First-principles data

At the PET-OMat-S (machine-learned potential) level, ScHfZr3 (Cm) (biaxially strained by +2.4% in the (001) plane, cell otherwise fixed) shows a strain energy E_s of 14.10 meV/atom and an average in-plane normal stress (+ tensile, − compressive) of 3.925 GPa.
At the optB88-vdW level, LaCuS2 (P3m1) (+2.25% shear strain between [0001] and [1-100]) shows a strain energy E_s of 0.545 meV/atom and a σ_shear of 0.304 GPa.
At the r2SCAN level, CdGeN2 (cadmium germanium nitride) (I-42d) (biaxially strained by +1.6% in the (001) plane, cell otherwise fixed) shows a strain energy E_s of 7.032 meV/atom and an average in-plane normal stress (+ tensile, − compressive) of 5.479 GPa.
According to LDA, Ga3AlPAs3 (Pmm2) (-1.5% [010] uniaxial strain) has a strain energy E_s of 1.923 meV/atom and a σ (uniaxial, tension positive) of -1.871 GPa.
According to AM05, rhombohedral perovskite potassium niobium oxide (under biaxial strain of +1.6% in the (11-20) plane) has a strain energy E_s of 4.930 meV/atom and an average in-plane normal stress (+ tensile, − compressive) of 3.663 GPa.
At the r2SCAN level, AlN (Fm-3m) (-1.5% biaxial strain in the (111) plane) shows a strain energy E_s of 9.545 meV/atom and an average in-plane normal stress (+ tensile, − compressive) of -12.42 GPa.
According to SevenNet-0 (machine-learned potential), InGa3NAs3 (Pm) (+1% biaxial strain in the (010) plane) has a strain energy E_s of 1.114 meV/atom and an average in-plane normal stress (+ tensile, − compressive) of 0.814 GPa.
According to PET-OMAD-S (machine-learned potential), Rb2SrCd2S4 (C2/m) (biaxially strained by +2% in the (001) plane, cell otherwise fixed) has a strain energy E_s of 4.530 meV/atom and an average in-plane normal stress (+ tensile, − compressive) of 1.247 GPa.
At the PBEsol level, MgZnO2 (Pmmn) (biaxially strained by +3% in the (100) plane, cell otherwise fixed) shows a strain energy E_s of 19.99 meV/atom and an average in-plane normal stress (+ tensile, − compressive) of 10.85 GPa.
At the Stillinger-Weber (force field) level, Zn2STe (P3m1) (biaxially strained by +2.4% in the (11-20) plane, cell otherwise fixed) shows a strain energy E_s of 16.52 meV/atom and an average in-plane normal stress (+ tensile, − compressive) of 4.199 GPa.
At the r2SCAN level, MgTe (F-43m) (+2% uniaxial strain along [001]) shows a strain energy E_s of 1.003 meV/atom and a σ (uniaxial, tension positive) of 0.492 GPa.
According to r2SCAN, KNa2BiBr6 (R3) (under biaxial strain of +1.6% in the (0001) plane) has a strain energy E_s of 1.299 meV/atom and an average in-plane normal stress (+ tensile, − compressive) of 0.380 GPa.
At the vdW-DF3-opt1 level, MgMoN2 (P63/mmc) (+1.5% biaxial strain in the (10-10) plane) shows a strain energy E_s of 7.274 meV/atom and an average in-plane normal stress (+ tensile, − compressive) of 8.115 GPa.
At the PET-OMAD-S+D3(BJ) (machine-learned potential) level, Y2Sc2AlN5 (R3m) (-1% [1-100] uniaxial strain) shows a strain energy E_s of 1.205 meV/atom and a σ (uniaxial, tension positive) of -3.338 GPa.
At the r2SCAN level, NiAs-type BaO (P63/mmc) (+2.4% uniaxial strain along [1-100]) shows a strain energy E_s of 2.745 meV/atom and a σ (uniaxial, tension positive) of 1.794 GPa.
At the PET-OMat-S (machine-learned potential) level, Cs2Rb2BeAsP (R3m) (+1.5% biaxial strain in the (0001) plane) shows a strain energy E_s of 1.602 meV/atom and an average in-plane normal stress (+ tensile, − compressive) of 0.408 GPa.
According to PBEsol, AlB4N5 (I-4) (under biaxial strain of +4.5% in the (001) plane) has a strain energy E_s of 50.45 meV/atom and an average in-plane normal stress (+ tensile, − compressive) of 25.57 GPa.
At the MEAM (force field) level, MnNi5 (Cmmm) (under +1.12% shear between [100] and [010]) shows a strain energy E_s of 0.465 meV/atom and a σ_shear of 1.191 GPa.
According to PBEsol, MgCu2In2S5 (Cm) (+1.5% biaxial strain in the (010) plane) has a strain energy E_s of 3.508 meV/atom and an average in-plane normal stress (+ tensile, − compressive) of 1.744 GPa.
According to PET-OMAD-S (machine-learned potential), In5GaS8 (I-4) (+2% uniaxial strain along [110]) has a strain energy E_s of 1.725 meV/atom and a σ (uniaxial, tension positive) of 1.204 GPa.
According to EAM (force field), ZrAuAl (F-43m) (under biaxial strain of -1% in the (001) plane) has a strain energy E_s of 0.006 meV/atom and an average in-plane normal stress (+ tensile, − compressive) of 0.002 GPa.
At the r2SCAN+rVV10+SOC level, Tl2Pb2S3 (C2/m) (under biaxial strain of +2% in the (001) plane) shows a strain energy E_s of 4.531 meV/atom and an average in-plane normal stress (+ tensile, − compressive) of 1.327 GPa.
At the r2SCAN level, beta-Al2TiO5 (Cmcm) (-2.4% uniaxial strain along [010]) shows a strain energy E_s of 5.466 meV/atom and a σ (uniaxial, tension positive) of -7.182 GPa.
According to PBEsol, Cd2HgS2Te (Imm2) (+1.5% biaxial strain in the (010) plane) has a strain energy E_s of 3.133 meV/atom and an average in-plane normal stress (+ tensile, − compressive) of 1.211 GPa.
At the non-SCC DFTB (tight binding) level, orthorhombic tridymite (silicon dioxide) (C2221) (biaxially strained by +1% in the (001) plane, cell otherwise fixed) shows a strain energy E_s of 0.652 meV/atom and an average in-plane normal stress (+ tensile, − compressive) of 0.743 GPa.
According to optPBE-vdW, Cu2TeBr6 (R-3) (-1.2% uniaxial strain along [1-100]) has a strain energy E_s of 0.437 meV/atom and a σ (uniaxial, tension positive) of -0.359 GPa.
According to CHGNet 0.3.0 (machine-learned potential), wolframite-type scandium niobate (P2/c) (biaxially strained by +3% in the (001) plane, cell otherwise fixed) has a strain energy E_s of 20.39 meV/atom and an average in-plane normal stress (+ tensile, − compressive) of 8.472 GPa.
At the PET-OMat-S (machine-learned potential) level, AgAlSe2 (P3m1) (-1% biaxial strain in the (0001) plane) shows a strain energy E_s of 1.532 meV/atom and an average in-plane normal stress (+ tensile, − compressive) of -1.134 GPa.
At the r2SCAN level, LuTaS4 (C2/c) (+1.5% [001] uniaxial strain) shows a strain energy E_s of 1.976 meV/atom and a σ (uniaxial, tension positive) of 2.017 GPa.
According to MACE-MPA-0 (machine-learned potential), 2H-barium nickelate (under biaxial strain of -1.5% in the (10-10) plane) has a strain energy E_s of 4.162 meV/atom and an average in-plane normal stress (+ tensile, − compressive) of -3.271 GPa.
According to MACE-MPA-0 (machine-learned potential), TlSbF4 (C2) (under biaxial strain of +2% in the (001) plane) has a strain energy E_s of 0.860 meV/atom and an average in-plane normal stress (+ tensile, − compressive) of 0.294 GPa.
According to LDA, hawleyite (cadmium sulphide) (under +4.5% shear between [001] and [110]) has a strain energy E_s of 4.171 meV/atom and a σ_shear of 1.219 GPa.